Computed values

| Compound | Space group | System | Method | Remark | Result |
|---|---|---|---|---|---|
| B-Nb2O5 | C2/c | B replacing O, on the 8f site with 2 Nb neighbours at a mean 1.94 Å | DD-RSH-CAM | this charge state isn't settled | d_min(B–O), q = +5 1.36 Å; boron displacement from the lattice site in the +5 charge state 1.93 Å; d_min(B–O), q = +4 1.35 Å; boron displacement from the lattice site in the +4 charge state 1.96 Å; d_min(B–O), q = +1 1.39 Å; boron displacement from the lattice site in the +1 charge state 1.34 Å |
| aminated monoclinic-phase HfO2(001) surface with 3.8 nm⁻² bridging NH2 plus 3.8 nm⁻² bridging OH | - | band of the bend of OH bonded to two Hf (the lower in wavenumber of 2 such; 3 modes per cell) at the reacting site before the step N-H* + HfCl4 → N-HfCl3* + HCl, 1.1 nm² cell | DFT-PBEsol | such values missed their lab check in r2SCAN+rVV10 | intensity-weighted ⟨ν̃_harm⟩ 884 cm-1 |
| α-quartz SiO2 | P3221 | N on O's site next to interstitial H, net spin 1 μB at charge -1 and 0 μB at charge -2, in a metastable form at charge -2 | HISS | one charge is never the lowest (negative U); the pair isn't bound at some charges | configuration-coordinate difference ΔQ between the q = -1 and q = -2 equilibrium geometries 5.13 amu^½ Å; largest atomic displacement between the -1 and -2 charge states 0.83 Å |
| adsorbate-free Rh(111) surface | - | ordered monolayer of the phosphonic acid C11H26NO3P (R-PO(OH)2 → RPO3H* + ½ H2, R = 11-aminoundecyl) | rev-vdW-DF2 | this kind of calculation missed its lab check | surface coverage that minimizes the energy per molecule (out of 3.22, 4.02 and 4.6) 4.02 molecules/nm² |
| diamond(100)-(2×1) with each dimer atom capped by one H | - | etch step (*C)2(*CH)CH + HF(g) + HF(g) → (*C)2(*CH)CF + HF(g) + H2(g) (HF replacing H, with a second HF as the proton's relay), 1.01 nm² cell | r2SCAN+rVV10 | this method missed its lab check on barriers; the saddle may be that of another motion | activation energy from the adsorbed state 3.19 eV; ΔE‡ measured from the separated reactants 2.63 eV; transition-state energy relative to the adsorbed products 2.43 eV |
| a-GaZnO (Ga:Zn = 5:1) | - | Ga atom (bonded to 4 O; 3.33 Å from the defect) at an O vacancy (charge +2; the missing O was bonded to 3 Ga; nearest metals Ga at 2.0 Å, Ga at 2.1 Å, Ga at 2.7 Å, Ga at 2.9 Å and Ga at 3.3 Å) | HSE06 on r2SCAN geometries | such values missed their lab check; a learned potential made the glass; includes a lasting rearrangement of the glass | ⁷¹Ga QCC (C_Q) 17.4 MHz |
| bare RuAl(110) | - | ordered monolayer of C6H6O (R-OH → RO* + ½ H2, R = phenyl), 3.19 molecules per nm², 2 per cell | r2SCAN+rVV10 on rev-vdW-DF2 geometries | this kind of calculation missed its lab check; r2SCAN+rVV10's magnetism here may be an artefact; such changes were mostly too negative; a ring has leant over, and binds through its carbons | WF shift vs. uncoated substrate -1.31 eV |
| orthorhombic Sb2S3 | - | C replacing S, on the 4c site with 3 Sb neighbours at a mean 2.72 Å, in the growth that favours it most, with chemical potentials relative to the elements of 0 eV for C and -0.53 eV for S | r2SCAN+rVV10 with HSE06 band edges | not checked against measurements | formation energy (charge -1, Fermi level at VBM) 4.82 eV; formation energy (charge -2, Fermi level at VBM) 5.39 eV; formation energy with the Fermi level at midgap 3.56 eV |
| gas-phase abstraction MoH2(EtCp)2 + CH3 → MoH2(cyclo[C(CH2CH2)CHCHCHCH])(EtCp) + CH4 | - | - | ωB97X-D3(BJ) | - | reaction entropy change ΔS at 298 K and a pressure of 1 bar -1.2 J/(mol K); zero-point energy difference (products minus reactants) 0.1 kJ mol⁻¹ |
| Hf | P63/mmc | cleavage fracture on (0001) planes, cut between atomic planes 2.52 Å apart | PBEsol on rescaled r2SCAN geometries | not checked against measurements; may be of another magnetic state | relaxed work of separation W_sep in the 1×1 surface cell (both surfaces combined) 3.81 J/m2; ideal work of separation W_sep to create two unrelaxed surfaces 4.05 J/m2; maximum traction under rigid separation (estimated at the r2SCAN peak-traction opening) 20.5 GPa |
| reaction Ru(Me-amd)2(CO)2* → Ru(CH3NC(CH3)NCH2)(Me-amd)(CO)2* + H* on Ru(0001) precovered with 23.9 B per nm² | - | 1.59 nm² cell, Me-amd: N,N'-dimethylacetamidinate | harmonic transition-state theory on optB88-vdW//rev-vdW-DF2 | the same calculation in rev-vdW-DF2 missed its lab check on clean surfaces' barriers; the saddle has no imaginary mode on a rigid slab; the surface itself rearranges; the search may have missed a lower arrangement of the layer; may be too fast, as any rise to the separated fragments isn't counted | reactive sticking coefficient at 300 °C (log10) 0.0 |
| reaction SnF4(CO)(g) → SnF3(CO)(g) + F(g) | - | - | CCSD(T)//ωB97X-D3(BJ) | not checked against measurements | bond dissociation energy at 0 K 4.81 eV |
| amorphous indium gallium zinc oxide with an atomic ratio of In:Ga:Zn = 1:2:1 | - | Ga atom (neighbours O at 1.75, 1.79 and 1.83 Å; nearest metal Zn at 2.59 Å; 2.38 Å from the defect) at an O vacancy (charge +2; the missing O was bonded to 2 In and 1 Ga; nearest metals Ga at 2.4 Å, In at 2.4 Å, In at 2.4 Å, Zn at 3.0 Å and In at 3.6 Å) | LAK ΔSCF on r2SCAN geometries | not checked against measurements; a learned potential made the glass; without the cell's charged background, about 0.2 eV higher per unit of positive charge | Ga 2p core-level binding energy shift relative to the Ga average in the defect-free film 1.08 eV |
| InAs (F-43m) with 6.25% of the As atoms replaced by N (1.1×10²¹ cm⁻³) | - | periodic array of neutral dopants, at the undoped r2SCAN+rVV10 lattice, no spin-orbit coupling | LAK on r2SCAN geometries | not checked against measurements | conduction-band velocity normalised to the undoped value, after correction for supercell folding, at the energy to which one electron per dopant would fill the band 1.02; conduction-band spectral weight after unfolding, at the energy one electron per impurity atom would reach 56 %; proportion of conduction-band wavefunction weight on N sites at EF assuming one electron per dopant 7.7 %; pre-doping CB weight on the replaced atom at EF for 1 e⁻ per dopant 3.2 % |
| H interstitial in amorphous In-Al-O (In:Al = 2:1) | - | mean over sites | HISS | a learned potential made the glass; not checked against measurements; some of its traps are shallow in r2SCAN, and may ionise in a larger cell | energy of a hydroxyl with two nearby trapped electrons relative to the hydride in charge state -1 -0.29 eV |
| lone Sb adatom at a square-microfaceted A step on Ag(111) | - | - | transition-state theory on r2SCAN+rVV10 | this method missed its lab check on barriers | downhill hop rate across the step edge, per path, 25 °C 6.6 s⁻¹; downhill hop rate across the step edge, per path, 100 °C 1300 s⁻¹; downhill hop rate across the step edge, per path, 250 °C 500000 s⁻¹; downhill hop rate across the step edge, per path, 400 °C 1.4e+07 s⁻¹ |
| gaseous FeMe2 | - | name: dimethyliron | G0W0@ωB97X-D3(BJ)//ωB97X-D3(BJ) | not checked against measurements | electron binding energy of occupied level 7, numbered downward from the highest with degenerate levels taken together 13.3 eV; electron binding energy of occupied level 8, numbered downward from the highest with degenerate levels taken together 13.4 eV; electron binding energy of occupied level 9, numbered downward from the highest with degenerate levels taken together 13.7 eV; electron binding energy of occupied level 10, numbered downward from the highest with degenerate levels taken together 14.3 eV; electron binding energy of occupied level 11, numbered downward from the highest with degenerate levels taken together 21.4 eV |
| adsorbate-free β-phase Ga2O3(010) | - | ordered monolayer of the alcohol C18H38O (R-OH → RO* + H*, R = octadecyl, H* on a surface anion), 2.91 molecules per nm², 2 per cell | rev-vdW-DF2 | this kind of calculation missed its lab check; such tilts were far too large | mean tilt angle θ of the tails relative to the surface normal 58.5 degrees |
| Ta2N | P-31m | bound S–vacancy pair, with the vacancy on the N site,, the lowest of the inequivalent N sites, S next to 6 Ta | r2SCAN+rVV10 on rescaled r2SCAN geometries | not checked against measurements; the lowest interstitial has a host atom off its site, which may take a high barrier to reach; in the undisturbed crystal it would dissolve less, bind to vacancies more strongly and perhaps move faster | binding energy of interstitial sulfur to the vacancy excluding ZPE (positive for attraction) 2.67 eV; trapping energy of interstitial sulfur at the vacancy (positive if trapping is favourable, including r2SCAN zero-point energy) 2.67 eV |
| adsorbate-free InP(111)A in its (2×2) phase | - | reaction GaCl3(g) → GaCl2* + Cl* (dissociative adsorption; GaCl2 goes to the P atom and Cl to the In atom) at two bonded surface atoms (bare In and bare P), 1.80 nm² cell | r2SCAN+rVV10 | - | Bader net atomic charge on the reacting In atom, transition state 1.03 e; Bader net atomic charge on the reacting P atom, transition state -0.89 e; Bader net atomic charge on the reacting Ga atom, transition state 1.36 e; Bader net atomic charge on the reacting Cl atom, transition state -0.64 e |
| Cu | Fm-3m | substitutional Co-F pair (both on Cu sites), 108-site supercell | DFT-r2SCAN | this method missed its lab check on indium's pairs in Cu and Ag; a lower filling of the d orbitals may be missing | binding energy of the lowest-energy configuration found (positive = attractive) 0.065 eV |
| amorphous InGaZnO4 with 6.9 OH per nm² | - | reaction O-ZnMe* + H2O → O-Zn(OH)* + CH4 (co-reactant's ligand exchange; following O-H* + ZnMe2 → O-ZnMe* + CH4; the grafted Zn is bonded to two O of the surface), 1.16 nm² cell | transition-state theory on rev-vdW-DF2//r2SCAN+rVV10 | r2SCAN+rVV10 missed its lab check on barriers; a lower path may exist; one patch of a glass that a learned potential made; the barrier may be largely the molecule's release from another site | log_10 r for barrier crossing from the gas phase (r in s⁻¹ per unoccupied site, p = 1 Torr, T = 100 °C) -5.9; log_10 r for barrier crossing from the gas phase (r in s⁻¹ per unoccupied site, p = 1 Torr, T = 200 °C) -4.5; log_10 r for barrier crossing from the gas phase (r in s⁻¹ per unoccupied site, p = 1 Torr, T = 300 °C) -3.5; log_10 r for barrier crossing from the gas phase (r in s⁻¹ per unoccupied site, p = 1 Torr, T = 400 °C) -2.8; decadic logarithm of the unimolecular rate constant (s⁻¹) for reaction of the adsorbed complex at 100 °C -5.5; decadic logarithm of the unimolecular rate constant (s⁻¹) for reaction of the adsorbed complex at 200 °C -1.8 |
| aqueous conversion of [ReO3(C2H4NO2)(H2O)] (distorted octahedral, singlet, ligand bound by 1 amine N and 1 carboxyl O) to [ReO3(C2H4NO2)] (trigonal bipyramidal, singlet, ligand bound by 1 amine N and 1 carboxyl O) | - | balanced by liquid water; ligand, in any protonation state: glycinate | ωB97M-V/SMD//B3LYP-D4 with no outer waters | not checked against measurements | standard Gibbs energy change (ΔG°, 25 °C) 12.7 kJ mol⁻¹ |
| interstitial-type O defect near the boundary of non-crystalline Al2O3 on non-crystalline SiO2 | - | 0.7 Å into the amorphous SiO2 from interface 2, bonded to 1 Al + 1 Si at charge +1, bonded to 1 Al + 1 Si at charge -2 | TASK | one site in one model; the defect moves or rebonds away from this site; its depth differs with its charge; the same calculation in HSE06 missed its lab check | U_eff (q = 0) 2.23 eV; U_eff (q = -1) 0.44 eV |